Calculated properties

1. Nd2SnO2 (I4/mmm): r2SCAN formation energy -2.67 eV/atom
2. AsCuMn (Pnma): HSE06 calculated least direct gap 0.62 eV
3. Pa3Sb4 (I-43d): PBEsol density 10.67 g/cm³, states at Fermi level 2.08 per eV per atom
4. Li9N8Ta3 (P-3m1): r2SCAN net magnetic moment 0.00 μB/atom
5. Cl3CuV (R-3c): r2SCAN+U volume 20.1 Å³/atom
6. FeLi2S2 (C2/m): r2SCAN largest atomic moment 3.46 μB, magnetisation 0.00 T
7. EuOs4Si4 (I4/mmm): r2SCAN shear modulus 104 GPa, Young's modulus 266 GPa
8. CsMgP (P63/mmc): PBE density 3.16 g/cm³, energy above competing phases 150 meV/atom, cohesive energy 2.39 eV/atom
9. 1T-RhTe2 (P-3m1): r2SCAN+rVV10 calculated band gap 0.00 eV; vs observed: RhTe2 (pyrite type, Pa-3): band gap 0 eV (a metal, no gap)
10. Cl6SnTl2 (Fm-3m): PBE formation energy -1.07 eV/atom
11. KLiF2 (Cmce): r2SCAN+rVV10 density 2.49 g/cm³, cohesive energy 4.13 eV/atom
12. Ga3RbS5 (I212121): r2SCAN calculated band gap 2.50 eV